Computed values

| compound | space group | system | method | result |
|---|---|---|---|---|
| HfPtAg2 | I4/mmm | - | DFT-PBEsol | DOS near E_F (about ±0.2 eV) 0.462 states/eV per atom; mean carrier speed at the Fermi energy 4.102 10⁵ m/s; Hill shear modulus 53.31 GPa; E_Hill 144.7 GPa; C11 225.5 GPa; C12 180.6 GPa |
| RbTlS | P3m1 | - | DFT-HSE06 | computed energy band gap 2.17 eV |
| HfNbTi2N4 | Cmmm | - | DFT-r2SCAN | computed energy band gap 0.00 eV |
| TiSi4TaC6 | P3m1 | +2.4% biaxial strain in the (10-10) plane | N12 | elastic strain energy 17.42 meV per atom; average in-plane normal stress (+ tensile, − compressive) 10.38 GPa |